When the reaction Ir(MeCp)(chd)* + H* → Ir(chd)* + MeCpH* on Ir(211) (MeCpH: 1-methylcyclopentadiene, chd: 1,3-cyclohexadiene) is calculated with rev-vdW-DF2 (remark: this method missed its lab check; the saddle is only one stage's, and another may be higher; DFT didn't follow the whole path), the ETS − EIS, with the reactants adsorbed separately as the initial state is 2.18 eV.
We ran optB88-vdW//rev-vdW-DF2 on N2H4* + F* → NH2NH* + HF* on Ru(0001) (remark: the same calculation in rev-vdW-DF2 missed its lab check; a lower minimum lies just before the saddle) and found that its ETS − EIS, with the reactants adsorbed separately as the initial state is 0.41 eV.
We ran RPBE//rev-vdW-DF2 on RhCl3* + Si* → RhCl2* + SiCl* on Rh(111) (remark: the barrier may be too low, as DFT didn't follow the whole path; the top lies below the separated reactants or products) and found that its ETS − EIS, with the reactants adsorbed separately as the initial state is -0.10 eV.
When MoOF4* + Si* → MoOF3* + SiF* on Mo(110) is calculated with r2SCAN+rVV10//rev-vdW-DF2 (remark: the same calculation in rev-vdW-DF2 missed its lab check; the saddle is mainly another motion than the bond's breaking), the ETS − EIS, with the reactants adsorbed separately as the initial state is 0.52 eV.